Computed values

* gas-phase ion-pair formation e⁻ + tBuBr → CH3CBr(CH2)CH3⁺ (rearranged) + H⁻ + e⁻, parent molecule: tert-butyl bromide: r2SCAN-D4//ωB97X-D3(BJ) (remark: not checked against measurements) thermochemical onset at 0 K 10.26 eV
* gas-phase ion-pair formation e⁻ + IrCp(CO)(SMe2) → Ir(CO)(SMe2)⁺ + Cp⁻ + e⁻: PBE0-D3(BJ)//ωB97X-D3(BJ) (remark: not checked against measurements; a ground state's spin is unsure) thermochemical onset at 0 K 9.15 eV
* gas-phase dissociative electron attachment e⁻ + SiF4(NHMe2) → SiF4⁻ + HNMe2: ωB97M-V//ωB97X-D3(BJ) (remark: not checked against measurements) thermochemical onset at 0 K 0.91 eV
* gas-phase dissociative electron attachment e⁻ + HfCpF3 → HfCpF2 + F⁻: ωB97M-V//ωB97X-D3(BJ) (remark: not checked against measurements) thermochemical onset at 0 K 3.42 eV
* the gas-phase ion-pair formation e⁻ + Cu(acac)(NCMe) → Cu(acac)⁻ + MeCN⁺ + e⁻, NCMe: acetonitrile, acac: acetylacetonato: B2GP-PLYP-D3(BJ)//ωB97X-D3(BJ) (remark: not checked against measurements) thermochemical onset at 0 K 13.05 eV
* CrO2 + Cl⁺ + 2e⁻ channel in the electron ionization of gas-phase CrO2Cl: ωB97M-V//ωB97X-D3(BJ) (remark: not checked against measurements; the double hybrid and the other functionals disagree) thermochemical onset at 0 K 16.46 eV
* gas-phase dissociative ionization e⁻ + SiMe3Et → SiMe2Et⁺ + CH3 + 2 e⁻: r2SCAN-D4//ωB97X-D3(BJ) (remark: not checked against measurements) thermochemical onset at 0 K 9.83 eV
* the gas-phase dissociative ionization e⁻ + Mg(SiH3)Cl → Mg(SiH3)⁺ + Cl + 2 e⁻: CCSD(T)//ωB97X-D3(BJ) (remark: not checked against measurements) thermochemical onset at 0 K 11.33 eV